First-principles data

compound, space group, theory, density of states within about 0.2 eV of the Fermi level [states/eV per atom]
LaIrSiC, "P4/nmm, #129", OFR2, 0.171